Simulation summary

[DFT-PBEsol] a single Ru adatom on Ta(110) with Ir in a quarter of its top layer (remark: the same calculation in r2SCAN+rVV10 missed its lab check on metal adatoms; the added element's arrangement is assumed): Eb of the adatom relative to the free atom (negative = bound) = -7.189 eV
[RPBE] single Ru adatom on the W(110) surface whose outermost layer is one-quarter Sn (remark: the same calculation in r2SCAN+rVV10 missed its lab check on metal adatoms; the added element's arrangement is assumed): Eb of the adatom relative to the free atom (negative = bound) = -5.269 eV
[DFT-PBEsol] a single F adatom on Ti(0001) (remark: not checked against measurements; the program warned about an electronic state): Eb of the adatom relative to the free atom (negative = bound) = -6.883 eV
[HSE06+D3(BJ)//r2SCAN+rVV10] single Co adatom on bare α-quartz SiO2(0001), closed by siloxane bridges (remark: the same calculation in r2SCAN+rVV10 missed its lab check on metal adatoms): Eb of the adatom relative to the free atom (negative = bound) = -0.193 eV
[RPBE] isolated Ru adatom on Cu(100) covered with 0.25 ML of I (remark: the same calculation in r2SCAN+rVV10 missed its lab check on metal adatoms; the added element's arrangement is assumed): Eb of the adatom relative to the free atom (negative = bound) = -3.429 eV
[rev-vdW-DF2] single Au adatom on monolayer MoS2 (remark: the same calculation in r2SCAN+rVV10 missed its lab check on metal adatoms): Eb of the adatom relative to the free atom (negative = bound) = -0.905 eV
[RPBE] single Cu adatom on the Mo(110) surface whose outermost layer is one-quarter In (remark: the same calculation in r2SCAN+rVV10 missed its lab check on metal adatoms; the added element's arrangement is assumed): Eb of the adatom relative to the free atom (negative = bound) = -2.878 eV
[r2SCAN+rVV10] single Mo adatom on the Ru(0001) surface whose outermost layer is one-quarter Bi (remark: this method missed its lab check on metal adatoms; the adatom is metastable, as it's lower once it enters or rearranges the surface; the program warned about an electronic state; the slab's magnetism may be an artefact; the clean slab's structure differs between functionals; the added element's arrangement is assumed): Eb of the adatom relative to the free atom (negative = bound) = -4.363 eV
[r2SCAN+rVV10] single Pt adatom on Pt(111) with the in-plane lattice compressed by 1.5% in both directions (remark: this method missed its lab check on metal adatoms; the program warned about an electronic state): Eb of the adatom relative to the free atom (negative = bound) = -4.718 eV
[DFT-PBEsol] a single Ta adatom on bare AlN(10-10) (remark: the same calculation in r2SCAN+rVV10 missed its lab check on metal adatoms): Eb of the adatom relative to the free atom (negative = bound) = -5.323 eV
[RPBE] isolated Cu adatom on Rh(111) covered with 0.25 ML of N (remark: the same calculation in r2SCAN+rVV10 missed its lab check on metal adatoms; the added element's arrangement is assumed): Eb of the adatom relative to the free atom (negative = bound) = -2.329 eV
[DFT-PBEsol] a single Mn adatom on Si(111), with one H on each top Si atom (remark: the same calculation in r2SCAN+rVV10 missed its lab check on metal adatoms; the adatom is metastable, as it's lower once it enters or rearranges the surface): Eb of the adatom relative to the free atom (negative = bound) = -1.934 eV
[RPBE] a single Co adatom on Co(0001) with Ag in a quarter of its top layer (remark: the same calculation in r2SCAN+rVV10 missed its lab check on metal adatoms; the added element's arrangement is assumed): Eb of the adatom relative to the free atom (negative = bound) = -3.723 eV
[RPBE] single Al adatom on the Ag(111) surface (remark: the same calculation in r2SCAN+rVV10 missed its lab check on metal adatoms): Eb of the adatom relative to the free atom (negative = bound) = -2.029 eV
[r2SCAN+rVV10] a single Ru adatom on two layers of pseudomorphic Pt on Ir(111) (remark: this method missed its lab check on metal adatoms; the added element's arrangement is assumed): Eb of the adatom relative to the free atom (negative = bound) = -4.377 eV
[RPBE] a single P adatom on Ni(111) (remark: not checked against measurements): Eb of the adatom relative to the free atom (negative = bound) = -4.489 eV
[DFT-PBEsol] Co adatom on bare MgO(100) (remark: the same calculation in r2SCAN+rVV10 missed its lab check on metal adatoms): Eb of the adatom relative to the free atom (negative = bound) = -1.555 eV
[r2SCAN+rVV10] one Ir atom adsorbed on the bare (0001) surface of α-Al2O3 (remark: this method missed its lab check on metal adatoms): Eb of the adatom relative to the free atom (negative = bound) = -2.207 eV
[DFT-PBEsol] single Mo adatom on the Zn(0001) surface (remark: the same calculation in r2SCAN+rVV10 missed its lab check on metal adatoms; functionals disagree on its spin): Eb of the adatom relative to the free atom (negative = bound) = -2.995 eV
[RPBE] a single Au adatom on bare TiN(100) (remark: the same calculation in r2SCAN+rVV10 missed its lab check on metal adatoms; the program warned about an electronic state): Eb of the adatom relative to the free atom (negative = bound) = -2.024 eV